Task: estimate the DFT (r2SCAN) result for Au2Ag3Zn6 (space group C2/m).
Answer: a 12.71 Å, cell parameter along the b axis 2.827 Å, lattice parameter c 10.24 Å, crystal density 10.16 g/cm³, ⟨dNN⟩ 2.626 Å and conventional-cell β 99.63 deg

Q: What does DFT (r2SCAN) give for In incorporated on the Al sublattice (site 1 of 2) in Co2NiCuAl4 (space group No. 38) (1/16 substitution)?
A: The a is 4.106 Å, the cell parameter along the b axis is 5.665 Å, the lattice parameter c is 8.260 Å, the average of the 14 shortest interatomic distances from the doping site is 2.720 Å and the per-atom volume change ΔV/V0 is 1.979 %.

Task: estimate the DFT (r2SCAN) result for ordered Mg0.5Zn0.5O (space group No. 156).
Answer: a 3.261 Å and lattice parameter c 15.41 Å

Task: estimate the hybrid DFT (HSE06) result for B4PAsSb2 (space group No. 121).
Answer: a 4.924 Å and lattice parameter c 9.932 Å

Task: estimate the r2SCAN+D3(BJ) result for Ti incorporated on the Sb sublattice (site 2 of 3) in hexagonal Sb2Te (1/24 substitution).
Answer: a 4.289 Å, lattice parameter c 17.70 Å, average of the 6 shortest interatomic distances from the doping site 2.863 Å and per-atom volume change ΔV/V0 -0.933 %

Task: estimate the DFT (r2SCAN) result for Ta5Si3N (space group No. 193).
Answer: a 7.437 Å and lattice parameter c 5.376 Å

Task: estimate the DFT (r2SCAN) result for BiTeO4 (space group No. 1).
Answer: a 5.611 Å, cell parameter along the b axis 6.988 Å and lattice parameter c 9.996 Å

Task: estimate the DFT (r2SCAN) result for F incorporated on the O sublattice (4-fold site) in LiO2 (space group No. 14) (1/32 substitution).
Answer: a 4.718 Å, cell parameter along the b axis 4.805 Å, lattice parameter c 6.445 Å, avg. dopant–NN distance 1.805 Å and per-atom volume change ΔV/V0 8.046 %